Computed values

monoclinic Fe2 O7 P2 [P21/c] by r2SCAN+U => mean phonon frequency (Fe) 194 cm-1, mean phonon frequency (P) 644 cm-1, mean phonon frequency (O) 517 cm-1
tetragonal K2 La2 O10 Ti3 [I4/mmm], mobile holes (h⁺) by r2SCAN with spin–orbit coupling => Seebeck coefficient at 600 K (doping 1e+18 per cm³) 816 μV/K, Seebeck coefficient at 600 K (doping 1e+19 per cm³) 618 μV/K, Seebeck coefficient at 600 K (doping 1e+20 per cm³) 420 μV/K, Seebeck coefficient at 600 K (doping 1e+21 per cm³) 220 μV/K
orthorhombic In2 P4 Sr3 [Pnnm], conduction electrons by HSE06 with spin–orbit coupling => highest power factor over relaxation time (with a coefficient of at least 100 microvolt per K, 300 K) 2.4 ×10¹⁰ W/(m K² s)
monoclinic La1 Si1 Te3 [P21/c] by HSE06 => electronic permittivity 8.91, refractive index 2.99, birefringence 0.044, reflectance below the gap 0.248, electronic polarisability 27.8 Å³ per formula unit